PBE predicts that Ni$_{3}$Ga$_{7}$ intermetallic (#229) has a shear modulus μ of 46 GPa and an elastic modulus (E) of 119 GPa.

r2SCAN gives SrReO3 (Pnma) a largest local moment of 1.18 Bohr magnetons, a volume magnetization μ$_{0M}$ of 0.00 T and a lowest energy among non-FM spin configurations, referenced to FM of -423 meV per magnetic atom.

HSE06+D3 gives BiCdO$_{2}$Cl (#107) a theoretical smallest valence-to-conduction band separation at the same k-point of 3.00 eV, a theoretical E$_{g}$ (with SOC) of 2.47 eV, a density ρ of 7.50 g/cm^3 and an energy relative to competing phases of 75 meV per atom.

r2SCAN+U gives HfVF6 (Fm-3m) a current spin polarization along the optimal direction of 0.0 %, a max. AM spin splitting of 0.00 eV and an average AM spin splitting of 0.000 eV.

r2SCAN+U gives potassium pentafluoromanganate(III) (#123) a density ρ of 2.77 g/cm^3 and an energy relative to competing phases of 15 meV per atom. As measured, K2MnF5 (phase not stated) has a density of 2.985 g/cm³ (298 K).

r2SCAN gives Mn$_{2}$RuPd$_{3}$Pt$_{6}$ intermetallic (#164) a net magnetization of 1.1 μB per atom.

r2SCAN predicts that Li3Zr3N5 (R3m) has an atomic volume of 11 Å^3/atom.

PBE gives Ba$_{5}$(BO$_{3}$)$_{2}$Te$_{2}$ (#187) an atomic volume of 28 Å^3/atom.